crystal; case; functional; remark; E_vac − E_CBM on the side where the vacuum level is lower [eV]
a free-standing (101) film of 5 cation layers cut from tetragonal (P42/nmc) Hf0.5Zr0.5O2; indexed on a 3.6 × 3.6 × 5.2 Å cell, Hf and Zr in alternate planes, with 3 H2O taken up on each face per 45 Å² cell; r²SCAN+rVV10; "not checked against measurements; it may have no barrier to the lower form; sensitive to the arrangement of H; only metastable; the k-mesh can miss a band edge"; 1.47